Computed values

GeSiS2Se2 (space group C2), 50% unlike-species pairs, C2 ordering by HSE06 (remark: doubtful: it includes the strain energy of another functional's geometry) → total energy minus that of the C2 configuration in which 67% of pairs are unlike 0.985 meV/atom